Within DFT-PBEsol, chalcopyrite silver gallium telluride (remark: without LO-TO splitting) is found to have an ω_max(Γ) of 204 1/cm.
Within DFT-PBEsol, intermetallic LuScIn [P4/nmm, #129] (cell parameters taken from LaScIn) (remark: doubtful) is found to have a room-temperature resistivity of 202.8 μΩ-cm.
intermetallic TiNi₂Cu [I-4m2, #119] was studied in SevenNet-l3i5 (machine-learned potential), where its VRH shear modulus G equals 55.51 GPa, its E_Hill equals 150.4 GPa, its C11 equals 209.8 GPa, its C12 equals 149.5 GPa, its C13 equals 150.7 GPa and its C33 equals 240.7 GPa.
intermetallic HfIr₂Ga [I4/mmm, #139] (-1.6% equibiaxial strain in (001)) was studied in DFT-r2SCAN, where its cell parameter a equals 4.121 Å, its unit cell dimension c equals 7.225 Å, its density ρ equals 17.12 g cm⁻³, its ⟨dNN⟩ equals 2.740 Å, its d_min(Hf–first shell) equals 2.740 Å and its longest Hf bond length in the first coordination shell equals 2.914 Å.
Within PET-OMAD-S (machine-learned potential), strontium calcium bismuth iodide (SrCaBiI) [R3m, #160] is found to have a C44 of 13.38 GPa, a Poisson's ratio (Hill) of 0.260, a polycrystalline longitudinal sound velocity of 2.768 km s⁻¹, a transverse elastic wave velocity in the polycrystal of 1.577 km s⁻¹ and an elastic-constant Debye temperature TD of 156.9 K.
Within DFT-PBEsol, silver zinc indium sulfide (AgZn₃InS₅) [P1, #1] (P = 3 GPa) is found to have a lowest q = 0 optical phonon frequency ν_opt (minus sign if imaginary) of 42.47 1/cm.
L12 Pt₃Sn was studied in DFT-r2SCAN (remark: without LO-TO splitting), where its ω_max(Γ) equals 171 1/cm.
Within WC, ZrNiSi2 [P4/nmm] is found to have a density of states within about 0.2 eV of the Fermi energy of 0.627 states/eV per atom.
Within HISS, zirconium tantalum nitride (Zr₂TaN₃) [Immm, #71] is found to have a density of states within about 0.2 eV of the Fermi energy of 0.275 states/eV per atom.
intermetallic LaCuGa₂ [R-3m, #166] was studied in r2SCAN+SOC (remark: doubtful: it includes the strain energy of another functional's geometry), where its formation energy equals -0.55 eV atom⁻¹.
Within PET-OMAD-S (machine-learned potential), TaP [Pnma] is found to have a lowest q = 0 optical phonon frequency ν_opt (minus sign if imaginary) of 100.4 1/cm.
Within PET-OMAD-S (machine-learned potential), ordered CdS₀.₂Te₀.₂Se₀.₆ [P1, #1] is found to have an atomic volume of 28.5 Å^3/atom.
Within DFT-r2SCAN, ordered RhAsTe₀.₇₅S₀.₂₅ [Cm, #8] is found to have a formation energy of -0.54 eV atom⁻¹.
ordered W₀.₅Mo₀.₅Ni [Pm, #6] was studied in DFT-PBEsol, where its density of states within about 0.2 eV of the Fermi energy equals 0.884 states/eV per atom, its VRH shear modulus G equals 82.38 GPa, its E_Hill equals 224.7 GPa, its direction-averaged ωp equals 5.493 eV, its directionally averaged resistivity–mean free path product equals 7.402 10⁻¹⁶ Ω m² and its Poisson's ratio (Hill) equals 0.364.
Within DFT (LDA), intermetallic YPtPdIn [F-43m, #216] is found to have a formation energy of -0.91 eV atom⁻¹.
intermetallic TiVW₂ [P4/mmm, #123] was studied in DFT-HSE06, where its density of states within about 0.2 eV of the Fermi energy equals 1.005 states/eV per atom and its average Fermi velocity equals 5.084 10⁵ m/s.
Hg₂OTe [Cm, #8] was studied in MACE-MPA-0 (machine-learned potential), where its incompressibility equals 43 GPa.
Pt₃S₄O₂ [R3, #146] was studied in r2SCAN+D3(BJ), where its density ρ equals 8.598 g cm⁻³, its ⟨dNN⟩ equals 2.233 Å, its cell parameter a equals 5.894 Å, its unit cell dimension c equals 14.36 Å, its mean nearest-neighbour (NN) distance of oxygen for a coordination number of 3 equals 2.165 Å and its mean nearest-neighbour (NN) distance of sulfur for a coordination number of 3 equals 2.326 Å.
Within DFT (LDA), Ga₂Al₂N₃P [P3m1, #156] (P = 5 GPa) is found to have a density of states within about 0.2 eV of the Fermi energy of 0.086 states/eV per atom.
Within r2SCAN+SOC, hafnium titanium aluminum boride (HfTi₂AlB) [P4/mmm, #123] is found to have an atomic volume of 16.5 Å^3/atom.
rubidium scandium indium iodide (RbScIn₂I₆) [R3, #146] (cell parameters taken from RbYIn₂I₆) was studied in DFT-r2SCAN, where its ⟨dNN⟩ equals 3.097 Å and its mean bond length between the Sc site and its 6 nearest neighbours equals 2.924 Å.
ordered HgS₀.₄Se₀.₄Te₀.₂ [R3m, #160] was studied in HISS, where its computed bandgap energy equals 0.00 eV.
Within PET-MAD-S 1.6 (machine-learned potential), Ni₂B (dinickel boride) [I4/mcm, #140] (+2% equibiaxial strain in (001)) is found to have a ΔE vs. the undeformed cell of 7.914 meV/atom and an average of the two in-plane principal stresses (tension taken as positive) of 7.386 GPa.
Within TASK, strontium yttrium selenide (SrY₂Se₄) [Fd-3m, #227] is found to have a computed bandgap energy of 3.53 eV.